Calculated properties

| Crystal | Case | Functional | Remark | log10 of the uptake selectivity for Ru(0001) over HfO2 (ratio of rates) at 150 °C | log10 of the uptake selectivity for Ru(0001) over HfO2 (ratio of rates) at 250 °C |
|---|---|---|---|---|---|
| clean Ru(0001) compared with amorphous HfO2 with an OH density of 6.7 nm⁻² | initial uptake of tetrakis(tert-butoxo)hafnium after the inhibitor butylphosphonic acid (100 Pa; a layer with a one-molecule gap in each cell wherever it stays), precursor pressure at the surface 10 Pa | transition-state theory on optB88-vdW//r²SCAN+rVV10 (no better than guessing on published processes) | r2SCAN+rVV10 missed its lab check on sticking probabilities; first steps on ideal surfaces, not a film's selectivity; one patch of a glass that a learned potential made; this approach missed its lab check on selectivity; uptake on HfO2 is rough; uptake on Ru(0001) may be too low | -41.9 | -33.8 |